{"formula": "post-reaction complex of the ligand exchange Si(OCH₃)₄ + Al(CH₃)₃ → Si(CH₃)(OCH₃)₃ + Al(CH₃O)(CH₃)₂ in the gas phase", "case": "multiplicity = 1", "xc": "ωB97M-V//ωB97X-D3(BJ)", "remark": "not checked against measurements", "enthalpy relative to the separated reactants at 298 K [kJ mol⁻¹]": -122.7}
{"formula": "AlF₃···HCl precursor complex on the gas-phase protolysis pathway to AlClF₂ + HF", "case": "multiplicity = 1", "xc": "r2SCAN-D4//ωB97X-D3(BJ)", "remark": "not checked against measurements", "enthalpy relative to the separated reactants at 298 K [kJ mol⁻¹]": -52.2}
{"formula": "post-reactive complex in the gas-phase abstraction reaction of MoOCl₄ with CH₃ to give MoOCl₃ and CH₃Cl", "case": "calculated as a doublet", "xc": "PBE0-D3(BJ)//ωB97X-D3(BJ)", "remark": "not checked against measurements", "enthalpy relative to the separated reactants at 298 K [kJ mol⁻¹]": -195.5}
{"formula": "reactant complex for gas-phase abstraction from BCl₃ by SiH₃ to give BCl₂ and SiH₃Cl", "case": "calculated as a doublet", "xc": "PBE0-D3(BJ)//ωB97X-D3(BJ)", "remark": "not checked against measurements", "enthalpy relative to the separated reactants at 298 K [kJ mol⁻¹]": -36.1}
{"formula": "product complex of the gas-phase ligand exchange Cu(hfac)(vtms) + AlH3 → CuH(vtms) + AlH2(hfac)", "case": "singlet; hfac: hexafluoroacetylacetonate, vtms: vinyltrimethylsilane, SiC5H12", "xc": "ωB97M-V//ωB97X-D3(BJ)", "remark": "not checked against measurements", "enthalpy relative to the separated reactants at 298 K [kJ mol⁻¹]": -181.7}
{"formula": "precursor complex in the gas-phase ligand metathesis of TaF₅ with Zn(C₂H₅)₂ giving Ta(C₂H₅)F₄ and Zn(C₂H₅)F", "case": "multiplicity = 1", "xc": "r2SCAN-D4//ωB97X-D3(BJ)", "remark": "not checked against measurements", "enthalpy relative to the separated reactants at 298 K [kJ mol⁻¹]": -26.9}
{"formula": "intermediate of the gas-phase silylation Ir(CH2CHCHCH2)Cp + SiH4 → Ir(CH2CHCHCH2)(SiH3) + CpH", "case": "singlet spin state, its reacting bonds limited to the old iridium–carbon and the new iridium–silicon", "xc": "PBE0-D3(BJ)//ωB97X-D3(BJ)", "remark": "not checked against measurements", "enthalpy relative to the separated reactants at 298 K [kJ mol⁻¹]": -61.7}
{"formula": "the reactant complex of the gas-phase insertion SiH(CH3)3 + SiH2 → CH3Si(CH3)2SiH3", "case": "singlet", "xc": "ωB97M-V//ωB97X-D3(BJ)", "remark": "not checked against measurements", "enthalpy relative to the separated reactants at 298 K [kJ mol⁻¹]": -65.1}
{"formula": "post-reaction complex of the ligand exchange ZnCl₂ + AlH₃ → ZnHCl + AlH₂Cl in the gas phase", "case": "multiplicity = 1", "xc": "PBE0-D3(BJ)//ωB97X-D3(BJ)", "remark": "not checked against measurements", "enthalpy relative to the separated reactants at 298 K [kJ mol⁻¹]": -168.5}
{"formula": "the product complex of the gas-phase ligand exchange ZrF4 + AlH3 → ZrHF3 + AlH2F", "case": "singlet", "xc": "r2SCAN-D4//ωB97X-D3(BJ)", "remark": "not checked against measurements", "enthalpy relative to the separated reactants at 298 K [kJ mol⁻¹]": -108.0}
{"formula": "reactant complex for gas-phase abstraction from WOCl₄ by SiCl₃ to give WOCl₃ and SiCl₄", "case": "calculated as a doublet", "xc": "PBE0-D3(BJ)//ωB97X-D3(BJ)", "remark": "not checked against measurements; strong spin-orbit coupling is left out", "enthalpy relative to the separated reactants at 298 K [kJ mol⁻¹]": -31.7}
{"formula": "the product complex of the gas-phase silylation Co(CH2CHCH2)(CO)3 + Si2H6 → Co(SiH3)(CO)3 + SiH3CH2CHCH2", "case": "singlet", "xc": "PW6B95-D3(BJ)//ωB97X-D3(BJ)", "remark": "not checked against measurements", "enthalpy relative to the separated reactants at 298 K [kJ mol⁻¹]": -53.7}